Task: estimate the PET-MAD-S 1.6+D3(BJ) (machine-learned potential) result for monoclinic Zn₆Cd₃MgS₁₀ (Pm).
Answer: volume 21.2 Å³/atom

Task: estimate the HSE06 hybrid DFT result for trigonal Bi₂UO₆ (P3̄m1) (+3% biaxial strain in the (0001) plane, other dimensions held).
Answer: theoretical smallest direct gap 3.301 eV and hole mass (harmonic mean over directions) 2.077 m_e

Q: What does DFT (PBEsol) give for Ga4AlBAs6 (P3m1) (-1% biaxial strain in the (11-20) plane)?
A: The volume is 21.2 Å³/atom.

Task: estimate the r2SCAN+D3(BJ) result for triclinic Sr₁₀N₄SeS₃ (P1).
Answer: volume 25.1 Å³/atom

Q: What does DFT (PBEsol) give for Fe3Ni5 (R-3m) (+0.8% biaxial strain in the (0001) plane)?
A: The lattice constant a is 2.487 Å, the lattice constant c is 48.36 Å, the density is 8.862 g/cm³, the mean distance to the nearest neighbour is 2.466 Å, the shortest distance from Ni to its first shell of neighbours is 2.461 Å and the longest distance from Ni to its first shell of neighbours is 2.487 Å.

Q: What does LAK give for rhombohedral CdNaF₃ (R3c)?
A: The median energy of the optical transitions is 12.67 eV.

Q: What does DFT (PBEsol) give for Ga2AlNSb2 (P3m1)?
A: The volume is 22.6 Å³/atom.

Task: estimate the HSE06 hybrid DFT result for Ni2Co4Al3 (P-3m1).
Answer: density of states within about 0.2 eV of the Fermi level 0.323 states/eV per atom, spin polarisation near the Fermi level -25.63 % and largest spin moment on one atom 1.735 μB

Q: What does DFT-LDA give for hexagonal MgSnSeTe (P6₃mc)?
A: The volume is 29.4 Å³/atom.

Task: estimate the SevenNet-0 (machine-learned potential) result for In8As7Sb (P-4m2).
Answer: lowest optical phonon at the zone centre (negative if imaginary) 44.97 cm⁻¹

Task: estimate the DFT (PBEsol) result for rhombohedral ZnGeSe₃ (R3̄) (remark: doubtful: it relaxed to a cell whose proportions differ from the given one's by over 8%).
Answer: energy of formation -0.25 eV/atom

Task: estimate the SevenNet-0 (machine-learned potential) result for HfMgTi2Sb2 (I4mm) (remark: without LO-TO splitting).
Answer: top optical phonon 214 cm-1

Q: What does DFT (PBEsol) give for monoclinic LiGe₂P₃ (Cc) (remark: doubtful: it relaxed to a cell whose proportions differ from the given one's by over 8%)?
A: The mean electron mass is 0.23 m_e.

Task: estimate the SevenNet-l3i5 (machine-learned potential) result for tetragonal CaBa₃S₄ (I4/mmm).
Answer: volume 31.4 Å³/atom

Task: estimate the WC result for triclinic CuGeF₆ (P1̄) (remark: doubtful: it includes the strain energy of another functional's geometry).
Answer: energy of formation -2.03 eV/atom

Task: estimate the rMS-RPBEl result for orthorhombic GaAlAg₄ (Pmc2₁).
Answer: density of states within about 0.4 eV of the Fermi level 0.228 states/eV per atom